Computed values

At the optB88-vdW//rev-vdW-DF2 level, *BH$_{3}$ → *BH$_{2}$ + *H on Mo(110) predosed with oxygen to 10.7 atoms nm⁻² (in-plane cell area 1.12 nm²) (remark: the same calculation in rev-vdW-DF2 missed its lab check on clean surfaces' barriers; the layer rearranges into a higher form than its reference, and a lower one may exist; the layer has a lower arrangement that the search missed) shows a forward barrier E$_{a}$,fwd, referenced to the adsorbed reactant of 0.17 eV.
According to r2SCAN+rVV10//rev-vdW-DF2, the reaction Al(CH3CH(CH2)CH3)2(Me-amd)* → Al(CH3CH(CH2)CH3)2* + Me-amd* on Al/Cu-terminated θ-CuAl2(101) (Me-amd: N,N'-dimethylacetamidinate) (remark: the same calculation in rev-vdW-DF2 missed its lab check) has a forward barrier E$_{a}$,fwd, referenced to the adsorbed reactant of 0.31 eV and an energy of the activated complex relative to the reactant in the gas phase of -1.48 eV.
According to optB88-vdW//rev-vdW-DF2, SiH$_{3}$CH$_{3}$(ads) → SiH$_{2}$CH$_{3}$(ads) + H(ads) on Si-terminated CoSi$_{2}$(111), iPr-dad-precovered at 0.7 nm⁻² (1.49 nm² cell, iPr-dad: 1,4-diisopropyl-1,4-diazabutadiene) (remark: the same calculation in rev-vdW-DF2 missed its lab check on clean surfaces' barriers; DFT didn't follow the whole path; an earlier saddle may be higher) has a forward barrier E$_{a}$,fwd, referenced to the adsorbed reactant of 0.24 eV and a reverse activation barrier from the separately adsorbed products of 0.96 eV.
At the optB88-vdW//rev-vdW-DF2 level, the reaction Al(CH2CHCH2)(CH3)2* → Al(CH2CHCH2)(CH3)* + CH3* on Al-terminated NiAl(100) (remark: the same calculation in rev-vdW-DF2 missed its lab check) shows a forward barrier E$_{a}$,fwd, referenced to the adsorbed reactant of 0.36 eV and an energy of the activated complex relative to the reactant in the gas phase of -2.38 eV.
At the RPBE//rev-vdW-DF2 level, the dissociation step *CHCCHCH(O)CC → *CHCCHCHO + *C2 on the (100) facet of Rh (remark: the saddle has no imaginary mode on a rigid slab) shows a forward barrier E$_{a}$,fwd, referenced to the adsorbed reactant of 0.81 eV.
According to optB88-vdW//rev-vdW-DF2, the reaction HCOOH* → COOH* + H* on Ir(111) precovered with 2.5 Me-amd per nm² (1.61 nm² cell, Me-amd: N,N'-dimethylacetamidinate) (remark: the same calculation in rev-vdW-DF2 missed its lab check on clean surfaces' barriers) has a forward barrier E$_{a}$,fwd, referenced to the adsorbed reactant of 0.77 eV and a reverse activation barrier from the separately adsorbed products of 1.21 eV.
According to optB88-vdW//rev-vdW-DF2, H loss from C$_{2}$H$_{6}$* to give C$_{2}$H$_{5}$* and H* on the Si-terminated (210) facet of HfSi (axis convention b < c < a) (remark: the same calculation in rev-vdW-DF2 missed its lab check) has a forward barrier E$_{a}$,fwd, referenced to the adsorbed reactant of 1.13 eV and an energy of the activated complex relative to the reactant in the gas phase of 0.68 eV.
At the r2SCAN+rVV10//rev-vdW-DF2 level, elimination of one CH$_{3}$CH(CH$_{2}$)CH$_{3}$ ligand from surface-bound Al(CH$_{3}$CH(CH$_{2}$)CH$_{3}$)2(ethylcyclopentadienyl), leaving Al(CH$_{3}$CH(CH$_{2}$)CH$_{3}$)(ethylcyclopentadienyl)* and CH$_{3}$CH(CH$_{2}$)CH$_{3}$* on the Al-terminated (100) face of RuAl (remark: the same calculation in rev-vdW-DF2 missed its lab check; an adsorbate's ring lies on the surface, and has nearly left its metal) shows a forward barrier E$_{a}$,fwd, referenced to the adsorbed reactant of 0.41 eV.
At the RPBE//rev-vdW-DF2 level, the reaction Ru(dmbd)(CO)3* → Ru(CH3C(CH2)C(CH2)CH2)(CO)3* + H* on Ru(10-15) precovered with 1.2 dmbd per nm² (1.69 nm² cell, dmbd: 2,3-dimethylbutadiene) (remark: an adsorbed state may be short-lived) shows a forward barrier E$_{a}$,fwd, referenced to the adsorbed reactant of 1.14 eV.
According to rev-vdW-DF2, Ni(CO)$_{2}$(ads) → Ni(CO)(ads) + CO(ads) on NiSi$_{2}$(111) (Si termination, Ni precoverage 15.6 nm⁻²) (in-plane cell area 1.15 nm²) (remark: this method missed its lab check on clean surfaces' barriers) has a forward barrier E$_{a}$,fwd, referenced to the adsorbed reactant of 0.65 eV, a reverse activation barrier from the separately adsorbed products of 0.45 eV and a transition-state destabilization relative to the clean surface, both energies referenced to the gas (positive = less stable) of -0.67 eV.
According to RPBE//rev-vdW-DF2, the reaction SiCl4* → SiCl3* + Cl* on Si-terminated PtSi(011) (axes b < a < c) precovered with 3.8 CH3 per nm² (1.58 nm² cell) (remark: the saddle is mainly another motion than the bond's breaking; the reactant is unbound in this method, so this means little) has a forward barrier E$_{a}$,fwd, referenced to the adsorbed reactant of 0.78 eV.
According to RPBE//rev-vdW-DF2, the reaction Si2H6* → SiH3SiH2* + H* on Si-terminated tetragonal MoSi2(112) precovered with 5.6 I per nm² (1.24 nm² cell) (remark: the surface itself rearranges; the barrier may be far too high, as the path may not begin at the reactant's lowest pose; the layer rearranges into a higher form than its reference, and a lower one may exist; the search may have missed a lower arrangement of the layer; the reactant is unbound in this method, so this means little) has a forward barrier E$_{a}$,fwd, referenced to the adsorbed reactant of 1.61 eV.
According to r2SCAN+rVV10//rev-vdW-DF2, the reaction C6H6* → cyclo[CCHCHCHCHCH]* + H* on Si-terminated tetragonal WSi2(112) precovered with 14.5 Si per nm² (in-plane cell area 1.24 nm²) (remark: the same calculation in rev-vdW-DF2 missed its lab check on clean surfaces' barriers; the layer rearranges into a lower form than its reference; an adsorbed state may be short-lived; the search may have missed a lower arrangement of the layer) has a forward barrier E$_{a}$,fwd, referenced to the adsorbed reactant of 1.16 eV.
At the optB88-vdW//rev-vdW-DF2 level, the reaction SiIOH* → SiOH* + I* on Si-terminated Mo5Si3(110) (remark: the same calculation in rev-vdW-DF2 missed its lab check) shows a forward barrier E$_{a}$,fwd, referenced to the adsorbed reactant of 0.32 eV.
According to optB88-vdW//rev-vdW-DF2, the reaction cyclo[CCCHCHCH]* → CHCHCHCC* on Al/Cu-terminated η2-CuAl(001) (axes b < c < a) (remark: the same calculation in rev-vdW-DF2 missed its lab check) has a forward barrier E$_{a}$,fwd, referenced to the adsorbed reactant of 1.78 eV.
According to optB88-vdW//rev-vdW-DF2, the reaction Zn(C2H5)2* → Zn(C2H5)* + C2H5* on Pt(111) (remark: the same calculation in rev-vdW-DF2 missed its lab check; it probably has a faster way to split; the saddle is mainly another motion than the bond's breaking) has a forward barrier E$_{a}$,fwd, referenced to the adsorbed reactant of 0.03 eV and an energy of the activated complex relative to the reactant in the gas phase of -1.62 eV.